Computed values

| compound | space group | case | method | result |
|---|---|---|---|---|
| SrMg2Ir2 | I4/mmm | (100)-oriented surface, film thickness 6.5 Å | r2SCAN | work function 3.94 eV |
| NiAs-type AlAs | - | Al-site Zr, 1 out of 18 | PET-OMat-S (machine-learned potential) | substitution energy -1.55 eV |